Computed values

Bi2Te2Se, sheet; PBE+D4; electron affinity 4.2 eV
Ga4TeSeS2, sheet; DFT-LDA (remark: doubtful); electron affinity 3.9 eV